## NpOSe [P4/nmm]
r2SCAN results
shear modulus μ: 66 GPa
E-modulus: 166 GPa

## ThXeO4F4 [F-43m]
r2SCAN+rVV10 results
magnetic moment per atom: 0.00 μ_B/atom

## CrK₂P₂ [Ibam]
HSE06 results
calculated energy gap: 0.71 eV

## Rh₅Fe₂Sc [I4/mmm]
PBE results
largest atomic magnetic moment: 2.82 Bohr magnetons
saturation magnetisation μ_0M_s: 0.00 T
absolute spin polarisation at the Fermi level: 0.0 %
energy gain of the FM state over the most stable alternative spin configuration: -109 meV per magnetic atom

## UCsTeSe [R3̄m]
PBE results
calculated energy gap: 0.00 eV

## KRbO [F4̄3m]
HSE06 results
calculated smallest valence-to-conduction band separation at the same k-point: 3.41 eV
D_calc: 3.25 g/cm³
energy above the convex hull of competing phases: 11 meV per atom

## VLi₂F₄ [Cmmm]
r2SCAN+U results
atomic volume: 10.6 Å³/atom

## PdO₂ (palladium dioxide) [P3̄m1]
vdW-DF-cx results
calculated smallest direct bandgap minus fundamental bandgap of an isolated layer: 0.39 eV
isolated-layer ionization energy IE (work function if metallic): 7.64 eV
work function difference ΔΦ between the two faces of a free-standing layer: 0.00 eV
calculated bulk-to-monolayer band-gap widening: 0.55 eV
2D magnetization M2D of a freestanding layer: 0 μB per nm²

## Ga₈Pt₄K [I4/m]
PBE results
atomic volume: 21.1 Å³/atom

## Zn₃Mg₃Sb₄ [P3m1]
r2SCAN results
atomic volume: 24.1 Å³/atom

## MnSr₂TeO₆ [R3̄]
r2SCAN+U results
calculated smallest valence-to-conduction band separation at the same k-point: 1.72 eV

## Bi₂PdK₂ [Cmcm]
PBE results
atomic volume: 34.2 Å³/atom

## CrAsO₄ (chromium arsenate) [P2₁/c]
r2SCAN+U+rVV10 results
atomic volume: 9.5 Å³/atom

## W₃UN₆ [P6₃/mcm]
r2SCAN results
shear modulus μ: 157 GPa
E-modulus: 389 GPa

## In₂NaCl₃ [I4/mmm]
r2SCAN+rVV10 results
formation energy per atom: -1.32 eV/atom

## AgAuF4 [P4/mbm]
r2SCAN results
magnetic moment per atom: 0.00 μ_B/atom

## SbAsO₃ [P2₁/c]
r2SCAN+D4 results
magnetic moment per atom: 0.00 μ_B/atom

## TlInS₂ (thallium indium disulfide) [C2/c]
r2SCAN results
magnetic moment per atom: 0.00 μ_B/atom

## AlSmLa [Pnma]
r2SCAN results
D_calc: 5.97 g/cm³
DOS at EF: 1.047 per eV per atom

## BiYbBa₂O₆ [R3̄]
r2SCAN results
formation energy per atom: -2.57 eV/atom

## GdK₃F₆ [P2₁/m]
r2SCAN+rVV10 results
remark: the magnetic order is undecided
magnetic moment per atom: 0.70 μ_B/atom

## BiCe₄N₂Te [P4mm]
PBE results
magnetic moment per atom: 0.51 μ_B/atom

## ZrICl₂ [Pmmn]
r2SCAN+rVV10 results
atomic volume: 31.6 Å³/atom

## Co₃GdB₂ [P6/mmm]
r2SCAN results
D_calc: 9.09 g/cm³
energy above the convex hull of competing phases: 39 meV per atom
cohesive energy (E_coh): 5.46 eV/atom
DOS at EF: 0.27 per eV per atom

## In₅LiSe₈ [P4̄2m]
DD-r2SCANH with spin-orbit coupling results
calculated energy gap: 1.98 eV

## CaGeF₆ [Pna2₁]
HSE06 results
calculated energy gap: 8.75 eV

## Na2CoSe2 [Ibam]
r2SCAN+rVV10 results
atomic volume: 22.5 Å³/atom

## Bi₂AuTm₃Pr₃ [P6̄2m]
r2SCAN results
atomic volume: 30.0 Å³/atom

## KH₃C₂O₆ [R3̄]
HSE06 results
calculated energy gap: 7.14 eV

## HfNiBC [P4/nmm]
r2SCAN results
formation energy per atom: -0.68 eV/atom

## PbF3 [P42/mcm]
r2SCAN+rVV10 results
atomic volume: 15.6 Å³/atom

## Pt₃AgO₆ [Cmmm]
r2SCAN results
remark: the magnetic order is undecided
largest atomic magnetic moment: 0.24 Bohr magnetons
saturation magnetisation μ_0M_s: 0.07 T
absolute spin polarisation at the Fermi level: 31 %
energy gain of the FM state over the most stable alternative spin configuration: 0.0 meV per magnetic atom